Calculated properties

[r2SCAN] CuPtNbMg in #216: states at the Fermi level = 0.22 per eV per atom
[r2SCAN+U] VNbO4 in #88: electrons per atom (filled shells, Nb 4d) = 2.5, band centre from the valence band top (filled shells, Nb 4d) = -5.60 eV, electrons per atom (filled shells, V 3d) = 3.1, band centre from the valence band top (filled shells, V 3d) = -2.37 eV, electrons per atom (filled shells, O 2p) = 4.9, band centre from the valence band top (filled shells, O 2p) = -4.37 eV